First-principles data

We ran harmonic transition-state theory on RPBE//rev-vdW-DF2 on MoO(C2H4)F3* dissociation into MoOF3* and C2H4* on Mo(110) and found that its decadic logarithm of the forward rate coefficient in s⁻¹ at 200 °C is 10.0, its decadic logarithm of the forward rate coefficient in s⁻¹ at 300 °C is 10.5, its decadic logarithm of the forward rate coefficient in s⁻¹ at 400 °C is 10.8 and its log₁₀(k_−1/s⁻¹), reverse step, per site with θ = 1 for each reacting adsorbate, T = 300 °C is 3.3.

When the surface reaction CH2CHCH2_ads → CH2CHCH_ads + H_ads on single-crystal Rh(211) is calculated with harmonic transition-state theory on RPBE//rev-vdW-DF2, the decadic logarithm of the forward rate coefficient in s⁻¹ at 200 °C is 4.6, the decadic logarithm of the forward rate coefficient in s⁻¹ at 300 °C is 5.9, the decadic logarithm of the forward rate coefficient in s⁻¹ at 400 °C is 6.9 and the log₁₀(k_−1/s⁻¹), reverse step, per site with θ = 1 for each reacting adsorbate, T = 300 °C is 10.3.